We ran HSE06 on Li substituting for Mg in Mg3RhPd2Ga3 [P-62m] (1 in 9) and found that its DOS within ~0.4 eV of E_F is 0.335 states/eV per atom.
We ran LDA on a sulfur atom occupying a phosphorus lattice site (S_P) in Pd7SnP2Te2 [I4/mmm] (25% S doping) and found that its DOS within ~0.4 eV of E_F is 0.439 states/eV per atom.
We ran r2SCAN on Ti3Fe4Ga [P4/mmm] (remark: doubtful) and found that its DOS within ~0.4 eV of E_F is 0.559 states/eV per atom.
When titanium iron arsenide (TiFeAs) [P-62m] is calculated with rSCAN, the DOS within ~0.4 eV of E_F is 0.745 states/eV per atom.
We ran LDA on Cs2NbBr2I4 [I4/mmm] and found that its DOS within ~0.4 eV of E_F is 0.791 states/eV per atom.
We ran r2SCAN+D3(BJ)+SOC on a selenium atom occupying a phosphorus lattice site (Se_P) in barium indium phosphide (BaInP) [Pnma] (1/8 substitution) and found that its DOS within ~0.4 eV of E_F is 0.254 states/eV per atom.
We ran r2SCAN on intermetallic Y6Rh5Pd [Cmmm] and found that its DOS within ~0.4 eV of E_F is 0.473 states/eV per atom.
When V3Ag2SbS6 [P31m] is calculated with optB88-vdW+U, the DOS within ~0.4 eV of E_F is 0.552 states/eV per atom.
When Al substituting for Ge in YPt2Ge [Pnma] (1 in 8) is calculated with HSEsol, the DOS within ~0.4 eV of E_F is 0.272 states/eV per atom.
When calcium lanthanum telluride (CaLa3Te4) [P63/mmc] is calculated with HSE03, the DOS within ~0.4 eV of E_F is 0.468 states/eV per atom, the Voigt–Reuss–Hill shear modulus is 19.43 GPa, the E_VRH is 51.80 GPa, the C11 is 68.66 GPa, the C12 is 37.50 GPa and the C13 is 45.01 GPa.
When intermetallic IrGa4Al [I4/mcm] is calculated with PBEsol, the DOS within ~0.4 eV of E_F is 0.388 states/eV per atom.
We ran PBEsol on a neutral vanadium-on-hafnium antisite in hafnium titanium vanadium nitride (HfTi2VN4) [P4mm] (cell size N_atoms = 32) and found that its DOS within ~0.4 eV of E_F is 0.576 states/eV per atom, its electron spin polarization in an energy window around E_F is 0.64 %, its net spin magnetization integrated over the cell is 0.222 μ_B and its maximum atom-resolved spin moment is 0.266 μ_B.